* tetragonal B1 Ba2 Cl17 Zr6 in I4/m, #87: GGA-PBEsol ΔHf -2.0 eV per atom
* tetragonal Li1 Rb1 S1 in P4/nmm, #129: HSE06@PBE calculated minimum direct energy gap 4.062 eV